Task: estimate the DFT-PBEsol result for a two-dimensional crystal of In2SeS (remark: doubtful).
Answer: valence band maximum below the vacuum level 6.3 eV